Simulation summary

As7P [P1]; rVV10; formation energy per atom: 0.04 eV atom⁻¹